First-principles data

At the DFT (r2SCAN) level, C substituting for Si at the TiSi(001)/Si(111) interface (incorporated dose: 1.95x10^14 at/cm2) (remark: another sort of site lies lower; a lone dopant may differ; an idealized interface; this method failed its lab check) shows an electron barrier change due to interface doping, Φ_Bn(doped) − Φ_Bn(clean) of -0.02 eV.
According to DFT (r2SCAN), Be_Ga at the HfN(111)/GaN(0001) interface (incorporated dose: 2.85x10^14 at/cm2) (remark: another sort of site lies lower; a lone dopant may differ; an idealized interface; this method failed its lab check on Si and Ge) has an electron barrier change due to interface doping, Φ_Bn(doped) − Φ_Bn(clean) of 0.89 eV.
According to DFT (r2SCAN), P in place of Si at the interface of TiSi(001) on Si(111) (0.49×10¹⁴ per cm²) (remark: an idealized interface; this method failed its lab check) has an electron barrier change due to interface doping, Φ_Bn(doped) − Φ_Bn(clean) of -0.03 eV.
According to DFT (r2SCAN), N_Si at the C49-TiSi2(021)/Si(110) interface (incorporated dose: 1.19x10^14 at/cm2) (remark: another sort of site lies lower; a lone dopant may differ; an idealized interface; this method failed its lab check) has an electron barrier change due to interface doping, Φ_Bn(doped) − Φ_Bn(clean) of -0.15 eV.